{"compound": "Mg-Ir-Au compound Mg₃IrAu₂", "space_group": "P4/mmm, tetragonal", "method": "DFT-HSE06", "remark": "without LO-TO splitting", "highest optical phonon frequency at Γ [1/cm]": 332}
{"compound": "In₃AlSe₆ (indium aluminum selenide)", "space_group": "R3, rhombohedral", "system": "fixed In₃AlS₆ cell", "method": "DFT-PBEsol", "remark": "without LO-TO splitting", "highest optical phonon frequency at Γ [1/cm]": 366}
{"compound": "Sr-Mg-Zn-Ga compound SrMgZnGa₂", "space_group": "I-4m2, tetragonal", "system": "at 1 GPa", "method": "DFT-r2SCAN", "remark": "without LO-TO splitting", "highest optical phonon frequency at Γ [1/cm]": 254}
{"compound": "LaLuCu2O2Te2", "space_group": "P4mm", "method": "DFT-HSE06", "remark": "without LO-TO splitting", "highest optical phonon frequency at Γ [1/cm]": 454}
{"compound": "Sc-Zr-Ru-Pt compound ScZrRuPt", "space_group": "F-43m, cubic", "system": "(001) in-plane biaxial strain of +1%", "method": "DFT-HSE06", "remark": "without LO-TO splitting", "highest optical phonon frequency at Γ [1/cm]": 268}
{"compound": "Ti₂GaC (titanium gallium carbide)", "space_group": "R3m, rhombohedral", "method": "PET-MAD-S 1.6 (machine-learned potential)", "remark": "without LO-TO splitting", "highest optical phonon frequency at Γ [1/cm]": 630}
{"compound": "Ir-Ag compound IrAg₅", "space_group": "Cmmm, orthorhombic", "method": "PET-OMat-S (machine-learned potential)", "remark": "without LO-TO splitting", "highest optical phonon frequency at Γ [1/cm]": 171}
{"compound": "Ba-Mg-In compound Ba₂MgIn₃", "space_group": "Cm, monoclinic", "system": "(001) in-plane biaxial strain of +1.5%", "method": "DFT-r2SCAN", "remark": "without LO-TO splitting", "highest optical phonon frequency at Γ [1/cm]": 206}